[r²SCAN+rVV10] ScAlGe₂O₇ (space group #5): direction-averaged hole mass m_h (harmonic mean) = 3.265 m₀
[r²SCAN] ordered ZnAl₀.₅In₁.₅O₄ (space group #166) (remark: doubtful): direction-averaged hole mass m_h (harmonic mean) = 1.447 m₀
[WC] TiSiO₄ (space group #82) (remark: doubtful): direction-averaged hole mass m_h (harmonic mean) = 1.591 m₀
[PBEsol] ordered Mg₀.₅Zn₁.₅SiO₄ (space group #8): direction-averaged hole mass m_h (harmonic mean) = 1.221 m₀, highest zone-center phonon frequency of the computed cell = 815.7 cm^-1